| formula | case | method | remark | isotropic ²⁹Si hyperfine coupling a [MHz] | axial ²⁹Si hyperfine coupling b (A∥ = a + 2b) [MHz] |
|---|---|---|---|---|---|
| silicon (Si) | C_Si–Pt_Si center, charge -1, spin 1/2, about Cs symmetry, nucleus: Si with 4 Si at 2.35 to 2.37 Å, 5.96 Å from the atom with the most spin, mean of 2 alike | r2SCAN on HSE06 geometries | the isotropic part lacks core polarization | -27.2 | -2.06 |
| 3C-silicon carbide | Va_Si–H_i center, 3C polytype, charge -1, spin 1, about C3v symmetry, nucleus: Si with 4 C at 1.83 to 1.91 Å, 1.83 Å from the atom with the most spin, mean of 6 alike | DD-PBE0 on HSE06 geometries | the isotropic part lacks core polarization | 10.0 | -0.45 |